Calculated properties

With rev-vdW-DF2, we obtain for LaAlSi2(11-20) surface in P-3m1, #164 (thickness t = 10.4 Å) (remark: doubtful: it includes the strain energy of another functional's geometry) a surface energy σ of 1.1 J/m2.
With PBEsol, we obtain for ScAg2CoF7 in Imma, #74 (remark: not the ground state; doubtful) a calculated energy of the lowest unoccupied state relative to the highest occupied state of 0.000 eV.
With HSE06, we obtain for Ge at the C position (9-fold site) in TiCrC in P-62m, #189 (substituted fraction x = 1/9) (remark: doubtful) a total spin moment m_s of the cell of 11.34 μ_B and a largest on-site spin moment of 1.931 μ_B.
Calculations on CsNaZnS2(1 0 0) surface in C2/c, #15 (thickness t = 10.0 Å) with LDA yield a conduction band minimum below the vacuum level of 3.3 eV.
With PBEsol, we obtain for SrCaCr2O8 in I-4m2 a calculated E_g of 2.4 eV.
With r2SCAN, we obtain for P at the Te position in CuAlSeTe in Cc, #9 (substituted fraction x = 1/10) a cell length a of 8.181 Å, a b of 8.179 Å, a c-axis lattice parameter of 6.996 Å, a mean dopant-site bond length (CN = 4) of 2.282 Å and a ΔV_atom/V_atom of -1.710 %.
With HSE06, we obtain for Au at the Si position in monoclinic Pt3Si (substituted fraction x = 1/8) a substitutional energy of 3.6 eV.
Calculations on a two-dimensional (2D) nanosheet of NbCr2Se6 in C2/m, #12 (1-layer-thick film) with HSE06 yield a net magnetic moment μ of 0.6 Bohr magnetons per atom.